Computed values

At the r2SCAN+rVV10 level, the reaction [C5H14NSi]* + Hf(OtBu)4 → OtBu* + [C5H14NSi]Hf(OtBu)3* (Hf(OtBu)4 = tetrakis(tert-butoxo)hafnium) at a full inhibitor layer of (dimethylamino)trimethylsilane (bound by SiMe3(NMe2) → SiC5H14N* + ½ H2; 2.0 per nm²) on bare W(110) (1.48 nm² cell) (remark: not checked against measurements; from a constrained structure, not a true saddle) shows a transition-state level, with the zero of energy at the separated reactants of 2.28 eV and a surface reaction barrier starting from the adsorbed state of 3.06 eV. According to r2SCAN+rVV10, the reaction [C6H4N3]* + RuO4 → [C6H4N3]O2RuO2* at a full inhibitor layer of benzotriazole (bound by benzotriazole + OH* → C6H4N3* + H2O; 2.1 per nm²), less one molecule per cell, on amorphous SiO₂ surface bearing 4.1 OH groups per nm² (1.45 nm² cell) (remark: not checked against measurements; a higher saddle may lie on the way; an unconfirmed saddle; one patch of a glass that a learned potential made; the reference layer relaxed to a lower form; the slab has a lower form) has a transition-state level, with the zero of energy at the separated reactants of 0.28 eV and a surface reaction barrier starting from the adsorbed state of 0.77 eV.